First-principles data

crystal	case	method	remark	result
reaction of HfCl₄ with CH₃SH to form Hf(CH₃S)Cl₃ and HCl in the gas phase	-	r2SCAN-D4//ωB97X-D3(BJ)	the same calculation in ωB97M-V missed its lab check on activation energies; the saddle lies below the separated products	enthalpy of activation at 298 K (singlet pathway, from separated reactants) 45.5 kJ mol⁻¹
hafnon (HfSiO₄)	vacancy-La pair (V_O–La_Hf), charge 0, spin 1/2, about Cs symmetry, nucleus: O with 1 Si at 1.61 Å, 1 Hf at 2.16 Å and 1 La at 2.31 Å, 5.65 Å from the atom with the most spin	DD-PBE0 on HSE06 geometries	this charge is never the stable one	a_iso(¹⁷O) -6.50 MHz; anisotropic part b of the ¹⁷O hyperfine interaction (A∥ = a_iso + 2b) -0.78 MHz; ¹⁷O NQCC -2.87 MHz; Voronoi spin population of the atom 0.005 electrons